monoclinic TaWV2C4 (C2/m) by PBEsol => calculated band gap 0.00 eV
trigonal HfZrTaSe6 (P3m1), biaxially strained by -0.5% in the (0001) plane by HSE06+D3(BJ) => calculated band gap 0.00 eV
trigonal SrNiSO6 (P312), biaxially strained by +1% in the (0001) plane by LAK => calculated band gap 1.75 eV
LuAgMo2O8 (P-3m1), at 5 GPa by HSE06 => calculated band gap 4.70 eV [experiment: LuAgMo2O8 (scheelite-type, I41/a) at ambient pressure: band gap = 3.08 eV]
tetragonal Pb3MgS4 (P4/mmm), biaxially strained by +2% in the (001) plane by r2SCAN => calculated band gap 0.72 eV
orthorhombic TiCrSb (Pnma), fixed ZrCrSb cell by PBEsol => calculated band gap 0.00 eV
trigonal PbSi5Ge6 (P3m1), at 1.5 GPa by HISS+SOC => calculated band gap 0.00 eV
Hf4GaO8 (F-43m) by vdW-DF3-opt2 => calculated band gap 0.00 eV
Bi2TeO6 (Cmce) by DD-r2SCANH => calculated band gap 3.19 eV
tetragonal In4Al2Sb3As3 (P-4m2), biaxially strained by +1.2% in the (001) plane by HSE06 => calculated band gap 0.38 eV
monoclinic C2H3AgClN (P2_1/m), at 4.5 GPa by HSE06+D3 => calculated band gap 4.22 eV
orthorhombic CrMnAs2 (Pmn2_1), (100) in-plane biaxial strain of +1%, no out-of-plane cell relaxation by PBEsol => calculated band gap 0.00 eV
monoclinic Co2Cu3NiAl6 (Pm), uniaxially strained by +1.5% along [001] by WC => calculated band gap 0.00 eV
orthorhombic MoCo5 (Cmmm) by HSE06 (remark: doubtful: it relaxed to a cell whose proportions differ from the given one's by over 8%) => calculated band gap 0.00 eV
monoclinic In2Al6AsPSb6 (Cm), biaxially strained by -1.5% in the (001) plane by HSE06 => calculated band gap 0.75 eV
C3H4I2O2 (P21/c) by DD-RSH-CAM => calculated band gap 5.71 eV
Mn3CuAl4 (Pmmm), -1.2% biaxial strain in the (001) plane by BLYP => calculated band gap 0.00 eV
BeTl2PbTe4 (Fmm2), on the lattice of BeTl2GeTe4 by LDA => calculated band gap 0.00 eV
RuN3O3Cl (P63mc) by LAK => calculated band gap 1.43 eV
orthorhombic Zn2CdSnO4 (Imm2) by PBEsol => calculated band gap 0.65 eV
monoclinic PbGe3Si14C2 (Pm) by HSE12s => calculated band gap 0.23 eV
K2ScTlBr6 (R3), on the lattice of K2ScTlCl6 by PBEsol => calculated band gap 2.79 eV
Rb2PdSSe (C2/m), C2/m order with 100% unlike pairs by PBEsol => calculated band gap 0.91 eV
orthorhombic Li5PS4Cl2 (Amm2), uniaxially strained by -4.5% along [010] by HSE06@PBE => calculated band gap 3.59 eV
orthorhombic GaB7N8 (Imm2) by vdW-DF-cx => calculated band gap 1.14 eV
trigonal Lu3PBi2 (P-3m1), biaxially strained by -0.75% in the (0001) plane by r2SCAN => calculated band gap 0.00 eV
monoclinic SnBiSbTe4 (P2_1/m) by HSE06 => calculated band gap 0.67 eV
monoclinic Si2H4O2SSe (Pc), fixed Ge2H4O2SSe cell by HSE06 => calculated band gap 4.29 eV
rhombohedral GdOH (R-3m) by mTASK => calculated band gap 4.52 eV
triclinic C17Fe5NiO16 (P-1) by HSE06+D3 => calculated band gap 2.54 eV
TaSnS3Se (Pm) by HSE06 => calculated band gap 0.00 eV
orthorhombic PbSnSe2 (Amm2), +2% [010] uniaxial strain, lateral dimensions fixed by rev-vdW-DF2 => calculated band gap 0.47 eV